Computed values

We ran DFT (PBEsol) on Nb4ZnC2As (space group P-6m2) (+0.75% biaxial strain in the (0001) plane) and found that its cell volume per atom is 14 A^3/atom.

When monoclinic W3CrO12 (space group Cm) is calculated with DFT (PBEsol), the calculated direct gap Eg,dir is 1.182 eV.

We ran OFR2 on monoclinic Mo5Cr (space group C2/m) and found that its electronic DOS in a window of about ±0.2 eV centered on the Fermi energy is 0.624 states/eV per atom.

We ran PET-OMAD-S+D3(BJ) (machine-learned potential) on beta-BeO (+1% biaxial strain in the (001) plane, other dimensions held) and found that its strain energy Es is 1.989 meV atom⁻¹ and its avg. in-plane stress (+ = tension) is 4.450 GPa.

We ran MACE-MPA-0 (machine-learned potential) on YMnPtP2 (space group I-4m2) and found that its formation energy per atom is -0.9 eV atom⁻¹.

We ran DFT-LDA on trigonal SrCl2 (space group P-3m1) and found that its relative total energy (P63/mmc phase taken as zero) is -25.69 meV atom⁻¹.

We ran PET-OMat-S (machine-learned potential) on orthorhombic CaPtSi3 (space group Cmmm) and found that its min. optical phonon freq. at Γ (imag. as negative) is -122.8 cm⁻¹.

When tetragonal SrRh4P3 (space group P4/mmm) is calculated with MS-PBEl, the formation energy per atom is -0.9 eV atom⁻¹.

When SeTe (space group C2/m) (-2% biaxial strain in the (001) plane) is calculated with HSE06+D3(BJ), the electronic DOS in a window of about ±0.2 eV centered on the Fermi energy is 0.200 states/eV per atom and the Fermi velocity averaged over the Fermi surface is 9.443 10⁵ m/s.

We ran PET-OMat-S (machine-learned potential) on Pt3Al5 (space group C2/m) and found that its formation energy per atom is -0.7 eV atom⁻¹.

When orthorhombic CaCu4P2 (space group Cmmm) is calculated with PET-MAD-S 1.6 (machine-learned potential), the formation energy per atom is -0.5 eV atom⁻¹.

When orthorhombic HfZrSe10 (space group Amm2) (-1.2% biaxial strain in the (001) plane) is calculated with r2SCAN+D3(BJ), the cell volume per atom is 26 A^3/atom.

When tetragonal RbLi2CrO4 (space group I-42m) (spins alternating (001) planes) is calculated with DFT (PBEsol), the net spin moment is 0.0 μB/atom.

When orthorhombic Sn2Ge5Si (space group Pmm2) is calculated with PET-OMat-S (machine-learned potential), the cell volume per atom is 26 A^3/atom.

We ran DFT (r2SCAN) on monoclinic BeAs2 (space group C2/c) (at 12 GPa) and found that its hole conductivity effective mass (directional harmonic mean) is 0.188 mₑ.

When FeSnAl (space group I4mm) is calculated with MGGAC, the electronic DOS in a window of about ±0.2 eV centered on the Fermi energy is 0.169 states/eV per atom, the Fermi velocity averaged over the Fermi surface is 6.466 10⁵ m/s, the spin polarization ratio near the Fermi energy is 94.64 % and the largest on-site spin moment is 1.418 μ_B.

When tetragonal CoCuO4 (space group I41md) (at 16 GPa) is calculated with MS0, the electronic DOS in a window of about ±0.4 eV centered on the Fermi energy is 0.416 states/eV per atom, the spin polarization ratio near the Fermi energy is -35.64 % and the largest on-site spin moment is 0.676 μ_B.

When cubic RhMgIn3 (space group Pm-3m) is calculated with DFT (PBEsol), the formation energy per atom is 0.0 eV atom⁻¹.

We ran DFT-LDA on orthorhombic PbHg3S2Se2 (space group Fmm2) and found that its electron band mass is 0.23 mₑ.

We ran r2SCAN+rVV10 on tetragonal Ti12Cu3Ni (space group I4/mmm) and found that its cell volume per atom is 15 A^3/atom.

We ran DFT (PBEsol) on rhombohedral CaP2GeO6 (space group R-3) (remark: doubtful: the cell's symmetry or starting geometry may have kept it from a lower structure) and found that its cell volume per atom is 13 A^3/atom.

We ran WC on CrB-type ScSi (+1% biaxial strain in the (100) plane) and found that its cell volume per atom is 18 A^3/atom.

We ran r2SCAN50 on Ga2InP2As (space group Pmm2) and found that its calculated electronic band gap is 3.7 eV.

We ran HSE06+D3 on triclinic C3Se8 (space group P-1) (at 1 GPa) and found that its cell volume per atom is 23 A^3/atom.